a-InGaZnO₄ (cooling rate 3 K/ps), In atom (bonded to 7 O; 2.92 Å from the defect) at interstitial H (charge -1; as a hydroxyl; nearest metals Zn at 2.5 Å, Ga at 2.7 Å, Ga at 2.8 Å, Zn at 2.8 Å and In at 2.9 Å) / LAK on r2SCAN geometries (remark: such values missed their lab check, which had only other elements; a learned potential made the glass; metals trap two of the electrons, and in HSE06 such forms are almost never as stable as charge +1) / quadrupole coupling C_Q of ¹¹⁵In -126 MHz
amorphous In-Ga-Zn-O (In:Ga:Zn = 2:1:1), In atom (bonded to 5 O; 3.18 Å from the defect) at an O vacancy (charge +2; the missing O was bonded to 2 In and 2 Zn; nearest metals Zn at 2.2 Å, Zn at 2.4 Å, In at 2.5 Å, In at 2.7 Å and Ga at 2.9 Å) / LAK on r2SCAN geometries (remark: such values missed their lab check, which had only other elements; a learned potential made the glass; includes a lasting rearrangement of the glass; the sign means little, as η is near 1) / quadrupole coupling C_Q of ¹¹⁵In 262 MHz
non-crystalline In-Zn oxide of metal composition In:Zn = 5:1, In atom (with a share of the trapped electrons; neighbours O at 2.16, 2.18, 2.18, 2.27 and 2.30 Å; nearest metal In at 3.08 Å; 2.84 Å from the defect) at interstitial H (charge -1; as a hydroxyl; nearest metals In at 2.7 Å, In at 2.8 Å, In at 2.8 Å, In at 2.8 Å and In at 2.9 Å) / LAK on r2SCAN geometries (remark: such values missed their lab check, which had only other elements; a learned potential made the glass; metals trap two of the electrons, and in HSE06 such forms are almost never as stable as charge +1; includes a lasting rearrangement of the glass) / quadrupole coupling C_Q of ¹¹⁵In 129 MHz / field-gradient asymmetry η 0.78
amorphous In-Ga-Zn-O (In:Ga:Zn = 4:1:1), In atom (bonded to 5 O at 2.13 to 2.17 Å), defect-free, melt-quenched sample 1 / r2SCAN with semicore states (remark: such values missed their lab check, which had only other elements; a learned potential made the glass) / quadrupole coupling C_Q of ¹¹⁵In 243 MHz
non-crystalline In₂O₃, In atom (bonded to 5 O at 2.06 to 2.31 Å), defect-free, melt-quenched sample 4 / LAK on r2SCAN geometries (remark: such values missed their lab check, which had only other elements; a learned potential made the glass) / quadrupole coupling C_Q of ¹¹⁵In -173 MHz
amorphous In-Ga-Zn-O (In:Ga:Zn = 5:1:3), In atom (bonded to 5 O at 2.08 to 2.31 Å), defect-free, melt-quenched sample 3 / DFT (r2SCAN) (remark: such values missed their lab check, which had only other elements; a learned potential made the glass) / quadrupole coupling C_Q of ¹¹⁵In 179 MHz / field-gradient asymmetry η 0.78
non-crystalline In-Zn oxide of metal composition In:Zn = 2:1, In atom (bonded to 6 O; to 5 O without the defect; 2.65 Å from the defect) at interstitial H (charge -1; as a hydroxyl; nearest metals Zn at 2.6 Å, In at 2.7 Å, In at 2.8 Å, Zn at 2.9 Å and In at 3.1 Å) / DFT (r2SCAN) (remark: such values missed their lab check, which had only other elements; a learned potential made the glass; it may ionize in a larger cell; metals trap two of the electrons, and in HSE06 such forms are almost never as stable as charge +1) / quadrupole coupling C_Q of ¹¹⁵In -319 MHz / field-gradient asymmetry η 0.34